Simulation summary

Within PET-OMat-S (machine-learned potential), Y4PdPtAl2 (Pmm2) (1 + 1 superlattice) is found to have a bulk modulus B_0 of 70 GPa.
Within MACE-MPA-0 (machine-learned potential), Mn3Ni (P-6m2) is found to have a formation energy of -0.02 eV per atom.
Cu4Sn2BiSb (P-6m2) (1 + 1 superlattice) was studied in PET-MAD-S 1.6 (machine-learned potential), where its mean atomic volume equals 19.5 Å^3/atom.
Within GGA-PBEsol, SiGeS4 (Pc) (2/2 SL) is found to have an orientationally averaged electronic relative permittivity ε_r,∞ of 5.821 and a n_∞ (orientational average) of 2.413.
RhZr3Hf2 (R-3m) was studied in SevenNet-0 (machine-learned potential), where its bulk modulus B_0 equals 108 GPa.
Within HSEsol, a two-dimensional (2D) nanosheet of silicon phosphide (2L, θ = 180°, P-over-hollow registry) is found to have a VBM depth below vacuum of 6.00 eV.
Within rev-vdW-DF2, InHS (P-1) is found to have a m_e* of 0.30 m_0.
Zn3Cd3Se2Te4 (Pm) was studied in Stillinger-Weber (force field), where its Debye temperature from elastic wave velocities equals 225.0 K.
Within PET-OMat-S (machine-learned potential), Ir4CoPtNi2 (P-4m2) (1 + 1 superlattice) is found to have a Hill shear modulus of 127.7 GPa, an E_VRH of 329.5 GPa, a polycrystalline Poisson's ratio ν (Hill average) of 0.291, a longitudinal sound velocity v_l (polycrystalline) of 4.934 km s⁻¹, a polycrystalline transverse sound velocity of 2.680 km s⁻¹ and a Debye temperature from elastic wave velocities of 375.6 K.
AlTiZrHfN (Pmma) (2/2 SL) was studied in HSE, where its density of states N(E) averaged over approximately E_F ± 0.4 eV equals 0.390 states/eV per atom.
Within rMS-RPBEl, BaC2 (C2/m) is found to have a mean atomic volume of 24.2 Å^3/atom.
Co2AgSn (P4/mmm) was studied in DFT-LDA, where its bulk modulus B_0 equals 185 GPa.
Ti2TaMoCu2 (P4mm) (1 + 1 superlattice) was studied in GGA-PBEsol, where its mean atomic volume equals 14.6 Å^3/atom.
NbTaTi2C3 (P2_1/m) (2/2 SL) was studied in PET-OMAD-S (machine-learned potential), where its formation energy equals -0.82 eV per atom.
GaPdNiBa (P2/m) (1/1 SL) was studied in r²SCAN, where its mass per unit volume equals 6.888 g/cc, its nearest-neighbor distance averaged over all atoms equals 2.653 Å, its lattice parameter b equals 4.312 Å, its unit cell dimension c equals 7.489 Å, its cell angle beta (conventional cell) equals 113.7 deg and its average bond length from Pd to its 6 closest atoms equals 2.595 Å.
Within rigid-ion Morse (force field), rock-salt SrO (Fm-3m) is found to have a longitudinal sound velocity v_l (polycrystalline) of 5.102 km s⁻¹, a polycrystalline transverse sound velocity of 2.868 km s⁻¹ and a Debye temperature from elastic wave velocities of 369.3 K. In experiments on it, the longitudinal speed of sound is 5.77 km/s (rock salt, polycrystal), the transverse speed of sound is 3.49 km/s (240 K, Hill average of single-crystal elastic constants) and the Debye temperature is 438.5 K (rock salt, 296 K, from elastic constants, Hill average of single-crystal elastic constants, ultrasonic pulse).